Calculated properties

Within r2SCAN+rVV10, RbAgTe [P63/mmc] (at 300 K) is found to have a lattice thermal conductivity (a) of 1.8 W/(m K), a lattice thermal conductivity (b) of 1.8 W/(m K) and a lattice thermal conductivity (c) of 0.85 W/(m K).